3R-tantalum carbosulfide, +2% biaxial strain in the (0001) plane; HSE06+D3(BJ); DOS within ~0.2 eV of EF 0.241 states/eV per atom; strain energy per atom 14.04 meV/atom; average in-plane stress (tensile positive) 7.319 GPa
wurtzite manganese telluride, +2% biaxial strain in the (10-10) plane, other dimensions held; PBEsol (remark: not the ground state); DOS within ~0.2 eV of EF 0.586 states/eV per atom; average vF 1.113 10⁵ m/s; spin polarization near the Fermi level -79.41 %; highest spin magnetic moment among all atomic sites 4.325 Bohr magnetons; strain energy per atom 5.833 meV/atom; average in-plane stress (tensile positive) 1.628 GPa [expt.: unstrained MnTe (NiAs type, P63/mmc): ordered moment = 5 μB (for Mn)]
Sr2PdCd [P4/mmm, No. 123]; SCAN; DOS within ~0.2 eV of EF 0.532 states/eV per atom
Hf4Cu3 [I4/mmm, No. 139]; SOGGA; DOS within ~0.2 eV of EF 0.577 states/eV per atom
ordered ScP0.8Sb0.2 [R-3m, No. 166]; HSE06; DOS within ~0.2 eV of EF 0.124 states/eV per atom
ordered Hf1.5Ti0.5CrSi2 [Amm2, No. 38], +1% uniaxial strain along [100]; HSE06; DOS within ~0.2 eV of EF 0.310 states/eV per atom; strain energy per atom 1.008 meV/atom; uniaxial stress (+ tensile, − compressive) 1.986 GPa
VSiSe [P4/nmm, No. 129]; r2SCAN+rVV10; DOS within ~0.2 eV of EF 0.502 states/eV per atom
ζ-Ti4N3; rev-vdW-DF2; DOS within ~0.2 eV of EF 0.577 states/eV per atom